## YRhZn4 (F-43m), Hf substituting for Y, 1 in 4
DFT (PBEsol) results
remark: doubtful
M_tot per cell: 0.172 μB
largest local magnetic moment (spin contribution): 0.025 μB

## LaCu2O4 (#88), Ag-for-Cu substitution (Ag(Cu)), 1 of 8 replaced
r2SCAN meta-GGA results
M_tot per cell: 4 μB